Simulation summary

| crystal | system | functional | remark | initial-state O 1s binding-energy shift (relative to its element's mean in the defect-free film) [eV] | initial-state O 1s binding-energy shift (relative to the same atom without the defect) [eV] |
|---|---|---|---|---|---|
| glassy InGaZnO4 | O atom (bonded to 2 In and 1 Ga; 3.98 Å from the defect) at an O vacancy (charge 0; the missing O was bonded to 2 Ga and 1 Zn; nearest metals Ga at 1.3 Å, Zn at 1.9 Å, Ga at 2.5 Å, Ga at 3.1 Å and Zn at 3.4 Å) | DFT (r2SCAN) | not checked against measurements; a learned potential made the glass; with the core hole its sign may differ | -0.10 | 0.38 |